Computed values

| Compound | System | Theory | Remark | min eig(P_ij), elastic dipole tensor, q = +2, E_F − E_VBM = 0 (positive for expansion) [eV] | Second-largest principal value of the elastic dipole tensor P_ij at q = +2 with the Fermi level at the valence band edge (positive sign for expansion) [eV] | Largest principal value of the elastic dipole tensor in charge state +2 with the Fermi level at the VBM (positive for lattice expansion) [eV] |
|---|---|---|---|---|---|---|
| bixbyite Sc2O3 | interstitial Pt (Pt(i)), in the lowest-lying minimum on its diffusion path | HSE | a rival form or path lies close; not checked against measurements | 6.7 | 12.5 | 30.4 |